First-principles data

Calculations on ScInS2 [R3m, rhombohedral] with r²SCAN yield an ordinary refractive index of 3.126 and a n (E ∥ c) of 3.246.